Computed values

PBEsol gives the sodium aluminum telluride NaAlTe₂ in I4/mcm (+3% uniaxial strain along [100]) (remark: doubtful) a directionally averaged hole effective mass (harmonic mean) of 0.660 m₀.